Calculated properties

Crystal, System, Functional, Remark, "Electron-impact ionization rate coefficient (Maxwellian electrons, kT = 2 eV) [m³/s]", "Electron-impact ionization rate coefficient (Maxwellian electrons, kT = 3 eV) [m³/s]", "Electron-impact ionization rate coefficient (Maxwellian electrons, kT = 5 eV) [m³/s]", "Electron-impact ionization rate coefficient (Maxwellian electrons, kT = 10 eV) [m³/s]"
gaseous PEt, name: ethylphosphorus, binary-encounter-Bethe (BEB) theory on G0W0 levels//ωB97X-D3(BJ), not checked against measurements, 4e-16, 2.8e-15, 1.6e-14, 7.8e-14
gaseous ScCl2(NHtBu), name: (tert-butylamido)dichloroscandium, binary-encounter-Bethe (BEB) theory on Hartree-Fock orbitals with an ωB97M-V threshold, not checked against measurements, 4e-16, 3.6e-15, 2.6e-14, 1.4e-13
gaseous TiCl3(Me-amd), "name: trichloro(N,N'-dimethylacetamidinato)titanium", binary-encounter-Bethe (BEB) theory on G0W0 levels//ωB97X-D3(BJ), not checked against measurements, 6.9e-16, 5.9e-15, 3.9e-14, 2e-13
gaseous SnCp, name: (cyclopentadienyl)tin, binary-encounter-Bethe (BEB) theory on G0W0 levels//ωB97X-D3(BJ), not checked against measurements, 2.4e-15, 1e-14, 4.3e-14, 1.6e-13
gaseous Mo(NtBu)2H2, name: bis(tert-butylimido)dihydridomolybdenum, binary-encounter-Bethe (BEB) theory on G0W0 levels//ωB97X-D3(BJ), not checked against measurements, 8.3e-16, 6.9e-15, 4.5e-14, 2.4e-13
gaseous CFBr, name: bromofluoromethylene, binary-encounter-Bethe (BEB) theory on G0W0 levels//ωB97X-D3(BJ), not checked against measurements, 1.4e-16, 1.3e-15, 8.8e-15, 4.6e-14
gaseous IMe, "name: 1,3-dimethylimidazol-2-ylidene", binary-encounter-Bethe (BEB) theory on G0W0 levels//ωB97X-D3(BJ), not checked against measurements, 7e-16, 4.5e-15, 2.5e-14, 1.2e-13
gaseous Co(iPr-amd)2, "name: bis(N,N'-diisopropylacetamidinato)cobalt", binary-encounter-Bethe (BEB) theory on Hartree-Fock orbitals with an ωB97M-V threshold, not checked against measurements; its ionization threshold is unsure, 1.3e-15, 9.2e-15, 6e-14, 3.2e-13
gaseous Mo(C4H6)(CO)3, name: (butadiene)tricarbonylmolybdenum, binary-encounter-Bethe (BEB) theory on G0W0 levels//ωB97X-D3(BJ), not checked against measurements, 1.4e-15, 8e-15, 4.1e-14, 1.9e-13
gaseous GeCl(NH2)2, name: diamidochlorogermanium, binary-encounter-Bethe (BEB) theory on G0W0 levels//ωB97X-D3(BJ), not checked against measurements, 4.2e-16, 3.2e-15, 1.9e-14, 9.4e-14
gaseous WOCl4(OH2), name: aquatetrachlorooxotungsten, binary-encounter-Bethe (BEB) theory on G0W0 levels//ωB97X-D3(BJ), not checked against measurements, 3.7e-16, 3.7e-15, 2.7e-14, 1.5e-13
gaseous YBr, name: yttrium monobromide, binary-encounter-Bethe (BEB) theory on G0W0 levels//ωB97X-D3(BJ), not checked against measurements, 2.6e-15, 1.1e-14, 4e-14, 1.3e-13
gaseous Ir(Me-amd)2, "name: bis(N,N'-dimethylacetamidinato)iridium", binary-encounter-Bethe (BEB) theory on G0W0 levels//ωB97X-D3(BJ), not checked against measurements, 4.3e-15, 2e-14, 8.8e-14, 3.6e-13
gaseous SiMe3(OH), name: hydroxytrimethylsilane, binary-encounter-Bethe (BEB) theory on G0W0 levels//ωB97X-D3(BJ), not checked against measurements, 2.2e-16, 2.2e-15, 1.7e-14, 9.7e-14
gaseous BaMe2, name: dimethylbarium, binary-encounter-Bethe (BEB) theory on G0W0 levels//ωB97X-D3(BJ), "not checked against measurements; too low, as an outer core shell is left out", 2.5e-15, 1.1e-14, 4.4e-14, 1.5e-13
gaseous Nb(OEt)4, name: tetraethoxoniobium, binary-encounter-Bethe (BEB) theory on G0W0 levels//ωB97X-D3(BJ), not checked against measurements, 1.3e-15, 8.1e-15, 4.8e-14, 2.5e-13